Simulation summary

[GFN1-xTB (tight binding)] W3S4Se2, atomically thin sheet, uniaxial ε = -1.5% along the shortest lattice translation: E(ε) − E(0) = 2.470 meV/atom, σ2D (uniaxial, tensile positive) = -1.788 N/m
[MACE-MPA-0 (machine-learned potential)] Cd2PI (P3m1, No. 156), +2% [11-20] uniaxial strain: E(ε) − E(0) = 1.174 meV/atom, tension-positive uniaxial stress = 0.611 GPa
[optB88-vdW] Pb2HfNbO6 (P4/mmm, No. 123), -1.5% equibiaxial strain in (001) (remark: doubtful): E(ε) − E(0) = 6.992 meV/atom
[DFT-PBEsol] vacancy-ordered double perovskite K2TiCl6 (Fm-3m), +1.6% uniaxial strain along [110], other dimensions held: E(ε) − E(0) = 0.235 meV/atom, tension-positive uniaxial stress = 0.392 GPa
[PBE+D3(BJ)] W4SSe7 (P3m1, No. 156), +3.6% strain along [1-100], no Poisson relaxation: E(ε) − E(0) = 14.82 meV/atom, tension-positive uniaxial stress = 6.591 GPa
[PET-OMAD-S (machine-learned potential)] BST 50/50 (BaSrTi2O6) (P4/mmm, No. 123), +1.2% [100] uniaxial strain: E(ε) − E(0) = 1.507 meV/atom, tension-positive uniaxial stress = 3.289 GPa
[DFT-PBE] M'-type yttrium orthotantalate, +0.5% [010] uniaxial strain: E(ε) − E(0) = 0.048 meV/atom, tension-positive uniaxial stress = 0.497 GPa
[MACE-MPA-0 (machine-learned potential)] AuIn2 (Fm-3m, No. 225), +0.5% equibiaxial strain in (001): E(ε) − E(0) = 0.273 meV/atom, mean in-plane stress (negative in compression) = 0.354 GPa
[DFT-r2SCAN] CaCo2O4 (Pnma, No. 62), +0.5% [100] uniaxial strain: E(ε) − E(0) = 0.170 meV/atom, tension-positive uniaxial stress = 1.475 GPa
[rigid-ion Morse (force field)] tetragonal perovskite barium metatitanate, +0.75% equibiaxial strain in (100) (remark: doubtful): E(ε) − E(0) = 0.914 meV/atom, mean in-plane stress (negative in compression) = 1.509 GPa
[MEAM (force field)] osbornite (titanium(III) nitride), +3.6% equibiaxial strain in (001): E(ε) − E(0) = 47.12 meV/atom, mean in-plane stress (negative in compression) = 20.05 GPa
[PBE+D3(BJ)] Ga2NP (Cm, No. 8), +1.5% strain along [001], no Poisson relaxation: E(ε) − E(0) = 2.009 meV/atom, tension-positive uniaxial stress = 2.721 GPa